DFT results

Sn3Ir2CoSc3 [P-62m, no. 189] by DFT-r2SCAN → E_f -0.8 eV per atom
KMoF4 [P-1] by r2SCAN+U → E_f -2.9 eV per atom
Sn2Al3ZnY3 [P-62m, no. 189] by DFT-r2SCAN → E_f -0.6 eV per atom
(C6H10N2)(ClO4)2 [P-1, no. 2] by r2SCAN+rVV10 → E_f -0.2 eV per atom
Rh4InSe8 [F-43m, no. 216] by DFT-r2SCAN → E_f -0.5 eV per atom
SnPtBa2O6 [R-3m, no. 166] by DFT-r2SCAN → E_f -2.0 eV per atom
CuPt3Ta [C2/c, no. 15] by DFT-r2SCAN → E_f -0.6 eV per atom
MnRbSe2 [I-4m2, no. 119] by r2SCAN+rVV10 → E_f -1.0 eV per atom
Cu2Pt8Co [C2/m, no. 12] by DFT-r2SCAN → E_f -0.1 eV per atom
AlSc3Na4S8 [R-3m, no. 166] by DFT-r2SCAN → E_f -1.8 eV per atom
ZnSnTeO6 [P-31c] by DFT-r2SCAN → E_f -1.4 eV per atom
Ga3CdSr [I-4m2, no. 119] by DFT-r2SCAN → E_f -0.4 eV per atom
La3Ga4Ge [I4/mcm] by DFT-r2SCAN → E_f -0.8 eV per atom
TaNb3Mn4 [P4/mmm] by DFT-r2SCAN → E_f 0.0 eV per atom
Ag13(AsO4)3I4 [P21/m] by DFT-r2SCAN → E_f -0.6 eV per atom
Fe7Ta2 [Fmmm, no. 69] by DFT-r2SCAN → E_f 0.0 eV per atom